hybrid DFT (HSE06) run on La4N2Se3 in Pnma finished: calculated E_gap = 2.33 eV
r2SCAN+rVV10 run on BiAtBr₄ in C2/c finished: average volume per atom = 39.5 Å³ per atom
DFT (r2SCAN) run on Sr2PtGa3 in P63/mmc finished: lightness (L*) = 75, CIELAB a* (+ red, − green) = 4, CIE 1976 b* coordinate = -1, chroma C* = 5
r2SCAN+rVV10 run on BaHfSe₃ (barium hafnium selenide) in P1̄ finished: elastic constant C24 = 1.2 GPa, elastic constant C25 = -1.5 GPa, elastic constant C26 = -1.4 GPa, elastic constant C34 = 0.1 GPa, elastic constant C35 = 1.1 GPa, elastic constant C36 = 0.8 GPa
r2SCAN+rVV10 run on (O₂)Bi₂F₆ in Cmce finished: pressure coefficient of the band gap dE_g/dP = -245 meV/GPa, calculated band-gap deformation potential dE_g/d ln V = 4.54 eV, calculated a_V (lowest direct gap) = 3.73 eV, logarithmic derivative of the magnetic moment with respect to volume = 0.04, bulk modulus = 18.5 GPa
r2SCAN+rVV10 run on C₁₆H₁₄FeN₆S₄ in P1̄ finished: formation energy relative to the convex hull = 221 meV/atom, E_coh = 4.93 eV atom⁻¹, calculated density = 1.63 g/cm³
r2SCAN+rVV10 run on C13H5Cl4N2S in P-1 finished: mean Bader atomic volume of carbon = 9.2 Å^3, mean Bader atomic volume of hydrogen = 6.8 Å^3, mean Bader atomic volume of nitrogen = 15.2 Å^3, mean Bader atomic volume of sulfur = 22.9 Å^3, mean Bader atomic volume of chlorine = 28.7 Å^3
DFT (r2SCAN) run on intermetallic Y₃Mg₃Pd₂Zn in P6̄2m finished: reflectivity for light of wavelength 450 nm = 57 %, reflectivity for light of wavelength 550 nm = 63 %, reflectivity for light of wavelength 633 nm = 63 %, reflectivity for light of wavelength 650 nm = 63 %
r2SCAN+rVV10 run on Be₂Br₃Cl in Cm finished: shear modulus = 7.3 GPa, Young modulus = 18.2 GPa, Poisson's ratio = 0.25, calculated density = 3.21 g/cm³, bulk modulus = 10.4 GPa, universal anisotropy factor A_U = 3.1
r2SCAN+rVV10 run on CsMgAt₃ in P6₃/mmc finished: formation energy relative to the convex hull = 0.0 meV/atom, calculated density = 6.03 g/cm³, formation energy per atom including spin-orbit coupling = -1.109 eV atom⁻¹
r2SCAN+rVV10 run on C₁₂H₁₂N₄NiO₄ in Fddd finished: effective mass of electrons along the crystallographic a axis = 2.9 m0, electron effective mass along the b axis = 12 m0
r2SCAN+rVV10 run on Ca₂ZnSb (calcium zinc antimonide) in Amm2 finished: lightness (L*) = 73, CIELAB a* (+ red, − green) = -3, CIE 1976 b* coordinate = 12, chroma C* = 12
DFT (r2SCAN) run on CdHf(BO3)2 in R-3 finished: density-of-states mass of conduction electrons = 0.59 m0, conduction-band effective DOS at room temperature = 1.1e+19 cm⁻³, gap to the next-higher conduction band = 1.39 eV, effective mass of holes = 1.3 m0, m_dh* = 3.0 m0, N_V (300 K) = 1.3e+20 cm⁻³
DFT (r2SCAN) run on CoNiAs₄ (cobalt nickel arsenide) in P2/m finished: elastic constant C11 = 224 GPa, elastic constant C12 = 124 GPa, elastic constant C13 = 62.8 GPa, elastic constant C22 = 187 GPa, elastic constant C23 = 49.9 GPa, elastic constant C33 = 322 GPa
DFT (r2SCAN) run on Mg₃Ru₃Ga₂B (magnesium ruthenium gallium boride) in P6̄2m finished: mean Bader charge on magnesium atoms = 1.61 e, mean Bader charge on ruthenium atoms = -0.99 e, mean Bader charge on gallium atoms = -0.68 e, mean Bader charge on boron atoms = -0.48 e
r2SCAN+rVV10 run on Cs2KSn2Br7 in I4/mmm finished: splitting of the top two valence bands = 0.33 eV
DFT (r2SCAN) run on Ca2Rh2InSn3 in Cm finished: ε_2^inter(3 eV) = 11, ε_2^inter(5 eV) = 7.8
DFT (r2SCAN) run on KBaAmWO₆ in F4̄3m finished: unsigned quadrupole coupling constant (QCC) of Ba = 5.99 MHz, highest pure quadrupole resonance frequency of barium = 3.00 MHz, electric field gradient (EFG) V_zz at tungsten nuclei = -1.76 ×10²¹ V/m², W-site field-gradient asymmetry parameter = 0.09, electric field gradient (EFG) V_zz at oxygen nuclei = -1.55 ×10²¹ V/m², O-site field-gradient asymmetry parameter = 0.33
r2SCAN+rVV10 run on Yb₂GeSe₄ in P2₁/m finished: worst-axis ρ_0λ = 440 ×10⁻¹⁶ Ω m², current spin polarisation P = 29 %
DFT (r2SCAN) run on La3Ag2Ga4 in C2/m finished: average volume per atom = 23.8 Å³ per atom
DFT (r2SCAN) run on intermetallic Mg₆PtAg₂ in P3̄m1 finished: real part of the dielectric function at 633 nm = -24, imaginary part of the dielectric function at 633 nm = 18
DFT (r2SCAN) run on intermetallic Sc₃NiIn in P6₃/mmc finished: reflection dip wavelength λ_dip = 500 nm, reflectivity at the dip = 48 %
r2SCAN+rVV10 run on CsPdH in Cmcm finished: shear modulus = 6.5 GPa, Young modulus = 17.8 GPa, Poisson's ratio = 0.36, calculated density = 5.22 g/cm³, bulk modulus = 19.4 GPa, universal anisotropy factor A_U = 7.8
DFT (r2SCAN) run on Cr5As4 in I4/m (remark: metallic, and in good metals electrons carry most of the heat) finished: bulk-to-shear modulus ratio = 1.27, longitudinal sound velocity = 4.51 km s⁻¹, shear wave velocity = 2.80 km s⁻¹, average speed of sound = 3.09 km s⁻¹, Debye temperature = 359 K, minimal lattice thermal conductivity (k_min) = 0.86 W/(m·K)
DFT (r2SCAN) run on intermetallic UMnAl₂ in Cmcm finished: average volume per atom = 17.2 Å³ per atom
DFT (r2SCAN) run on YSc₅Se₆ (yttrium scandium selenide) in C2/m finished: electric field gradient (EFG) V_zz at yttrium nuclei = -0.49 ×10²¹ V/m², Y-site field-gradient asymmetry parameter = 0.28
DFT (r2SCAN) run on ScZr2Ni2 in C2/m finished: absorption cross section per unit volume of a small sphere in water from 400 to 700 nm = 15 μm²/μm³, absorption cross section per unit volume of a small sphere in water from 700 to 1350 nm = 5.2 μm²/μm³
r2SCAN+rVV10 run on C₁₄H₁₀Ag₂N₂O₉ in C2/c finished: formation energy from the elements = -0.30 eV atom⁻¹
DFT (r2SCAN) run on NiAuSe₂ (nickel gold selenide) in R3̄m finished: ε_2^inter(0.5 eV) = 11, ε_2^inter(0.75 eV) = 9.8, ε_2^inter(1 eV) = 15, ε_2^inter(1.25 eV) = 22, ε_2^inter(1.5 eV) = 12, ε_2^inter(2 eV) = 10
DFT (r2SCAN) run on intermetallic Cu₈AgAl₄ in Pmm2 finished: width of the hyperbolic region = 0.00 eV, mean imaginary dielectric constant ε₂ due to interband transitions at wavelengths of 800 to 2500 nm = 50
DFT (r2SCAN) run on Sc₄NiB₁₄ (scandium nickel boride) in P4/mnc finished: electronic DOS at the Fermi energy = 0.13 per eV per atom
DFT (r2SCAN) run on intermetallic Pd₂CuZn₃ in P3̄m1 finished: occupation n_4d per Pd atom = 9.6, centre of gravity of the occupied Pd 4d states with respect to the Fermi energy = -3.42 eV, occupation n_3d per Cu atom = 9.8, centre of gravity of the occupied Cu 3d states with respect to the Fermi energy = -3.19 eV, occupation n_3d per Zn atom = 10, centre of gravity of the occupied Zn 3d states with respect to the Fermi energy = -7.58 eV